DFT results

Task: estimate the HSE06 hybrid DFT result for Bi2Pt2GdLa (P-4m2) (remark: doubtful: it includes the strain energy of another functional's geometry).
Answer: GdPtBi–LaPtBi mixing energy (F-43m endmembers as reference) 6.894 meV/atom